Simulation summary

A Ta atom (bonded to 1 O at 2.07 Å, 5 N at 2.16 to 2.33 Å and 1 Ta at 2.84 Å; bonded to the added O; 1.7 Å into the electrode from the electrode's outer plane) at interstitial O (3.2 Å into the electrode from the electrode's outer plane) in a stack of amorphous HfO2 between TaN(001) electrodes with 4.8 more O per nm² was studied in PBEsol ΔSCF on r2SCAN geometries (remark: atoms' shifts narrowly missed their lab check; one small model of the interface; the stack has a lower, rebuilt form; includes a wider rearrangement of the stack), where its Ta 4f core-level shift relative to the same atom in the defect-free structure equals -0.61 eV, its Ta 4f core-level shift in the initial-state approximation, with respect to the same atom in the absence of the defect equals -0.59 eV and its final-state contribution to the Ta 4f core-level shift relative to the same atom without the defect equals -0.02 eV.